First-principles data

When the N$_{5}$TaY$_{4}$ (110) surface (space group #79) (21.1 Å film) is calculated with PET-OMat-S (machine-learned potential), the surface energy σ is 1.40 J m⁻².

We ran HSE12s on the ordered ScSe$_{0.8}$S$_{0.2}$ (010) surface (space group #71) (5.3 Å film) and found that its calculated bandgap energy is 0.00 eV.

When a neutral $\mathrm{Vac_{Ba}}$ center in Ba$_{6}$S$_{8}$Zr (space group #225) (30-atom cell, from the pure elements) is calculated with DFT-PBEsol, the E$_{f}$ is 7.06 eV.

We ran DFT (r2SCAN) on the lanthanum diarsenide (001) surface (space group #14) (20.3 Å film) and found that its surface energy σ is 1.00 J m⁻².

When S substituting for Se (site 2 of 8) in Hf2ZrSnSe8 (space group P3m1) (1 in 24) is calculated with r2SCAN+rVV10, the substitutional energy is -0.45 eV.

When orthorhombic CuMgSiO4 (space group Imma, No. 74) is calculated with DFT (r2SCAN), the net magnetization is 0.14 μ_B/atom.

When a $\mathrm{I_{S}}$ center in galena (lead sulfide) (1 in 16) is calculated with hybrid DFT (HSE06) (remark: doubtful: it includes the strain energy of another functional's geometry), the substitutional energy is 1.17 eV.

We ran DFT-PBEsol on the BaCa$_{2}$Mg$_{2}$Sn$_{2}$ (10$\bar{1}$1) surface (space group #166) (4.3 Å film) and found that its average nearest-neighbor distance is 3.028 Å, its slab thickness between the outermost nuclei is 4.417 Å and its minimum distance between any two atoms is 2.840 Å.

When the holmium orthovanadate (100) surface (space group #141) (3.6 Å film) is calculated with DFT (r2SCAN), the valence band maximum below the vacuum level is 7.32 eV.

We ran DFT (LDA) on the Ag$_{2}$GeSTe$_{2}$ (010) surface (space group #36) (10.9 Å film) and found that its EA is 4.87 eV.

Experimentally, LiCa4B3N6 (Im-3m) has a = 7.105 Å (cubic). We ran DFT-PBEsol on LiCa4B3N6 (space group Im-3m) and found that its a-axis lattice constant is 7.045 Å.

We ran MS-B86bl on the InPt$_{3}$ (100) surface (space group #139) (4.1 Å film) (remark: doubtful: it includes the strain energy of another functional's geometry) and found that its surface energy σ is 1.55 J m⁻².

When N$_{5}$Sc$_{6}$ (space group #12) is calculated with OFR2, the average volume per atom is 12.4 Å3/atom.

We ran DFT-PBEsol on MnRuScSi$_{2}$ (space group #119) and found that its bulk modulus B$_{0}$ is 163 GPa.

When the MgNb$_{2}$S$_{4}$ (001) surface (space group #58) (5.0 Å film) is calculated with TASK, the calculated direct band gap is 0.238 eV.

When the Al$_{4}$CuNbRu$_{4}$ (010) surface (space group #38) (8.4 Å film) is calculated with hybrid DFT (HSE06) (remark: doubtful: it includes the strain energy of another functional's geometry), the surface energy σ is 2.33 J m⁻².

We ran DFT (r2SCAN) on a neutral $\mathrm{Vac_{I}}$ center (site 2 of 2) in I$_{6}$Na$_{2}$SbTl (space group #146) (30-atom cell) and found that its calculated largest E$_{g}$ near the Fermi energy is 1.115 eV and its calculated E$_{LUMO}$ − E$_{HOMO}$ is 1.115 eV.

We ran hybrid DFT (HSE06) on a $\mathrm{O_{F}}$ center (2-fold site) in F$_{5}$Rb$_{2}$Ti (space group #123) (1 in 20) and found that its total spin moment m$_{s}$ of the cell is 3 μ_B and its maximum local spin moment is 0.903 μ_B.

When Bi$_{2}$InO$_{6}$Sc (space group #146) is calculated with DFT (r2SCAN), the formation energy is -2.04 eV/atom.

We ran DFT (r2SCAN) on a neutral $\mathrm{Vac_{Au}}$ center (10-fold site) in Au$_{10}$CaPd$_{2}$ (space group #2) (26-atom cell, from the pure elements) and found that its E$_{f}$ is 0.74 eV.

We ran r2SCAN+SOC on a neutral $\mathrm{H_{i}}$ center in Mo$_{2}$Ta$_{3}$ (space group #139) (25-atom cell, Mo-rich) and found that its E$_{f}$ is -0.35 eV.

When the (100) surface of Ti2Pt (space group I4/mmm) (11.0 Å film) is calculated with DFT-PBEsol, the electron work function is 3.84 eV.

When S$_{2}$Se$_{8}$Sn$_{4}$Zr (space group #8) is calculated with r2SCAN+D3(BJ)+SOC, the average electron effective mass is 0.63 m_e.

We ran HSE12 on the Ni$_{6}$SbTe$_{2}$ (100) surface (space group #107) (7.5 Å film) and found that its calculated bandgap energy is 0.00 eV.

When the Ir$_{2}$Sn$_{3}$ (010) surface (space group #15) (12.0 Å film) is calculated with hybrid DFT (HSE06) (remark: doubtful: it includes the strain energy of another functional's geometry), the surface energy σ is 1.13 J m⁻².

We ran DFT (r2SCAN) on a $\mathrm{I_{Te}}$ center in tetragonal indium monotelluride (space group #140) (1 in 16) (remark: doubtful) and found that its substitutional energy is 0.33 eV.

We ran MACE-MPA-0 (machine-learned potential) on a neutral Ta vacancy (site 4 of 5) in Ta11Ru (space group C2/m) (24-atom cell, Ta-rich) and found that its E$_{f}$ is 3.34 eV.

When Fr2Ni3S4 (space group Fmmm) is calculated with hybrid DFT (HSE06), the calculated bandgap energy is 2.40 eV.

We ran DFT-PBEsol on the InN$_{3}$Sc$_{2}$ (010) surface (space group #15) (4.8 Å film) and found that its electron work function is 4.30 eV.

When the AuFeLa$_{3}$ (010) surface (space group #12) (7.7 Å film) is calculated with HISS (remark: doubtful: it includes the strain energy of another functional's geometry), the surface energy σ is 0.99 J m⁻².

We ran DFT (r2SCAN) on the Cs$_{3}$FH$_{2}$ (100) surface (space group #139) (4.3 Å film) and found that its calculated direct band gap is 3.014 eV.

We ran hybrid DFT (HSE06) on the FeMn$_{4}$Ni$_{4}$Pt (110) surface (space group #99) (8.2 Å film) and found that its electron work function is 4.15 eV.